Simulation summary

Formula & Symmetry & System & Theory & Heat of solution of Pr on Ta's site [eV] & Heat of solution of Pr on Ta's site at saturation [eV] & Change of volume by one atom of Pr on Ta's site [Å³] \\
\hline
beta-tantalum metal & #136 & praseodymium dissolved at low concentration & DFT-r2SCAN & 2.54 & 2.54 & 9.2 \\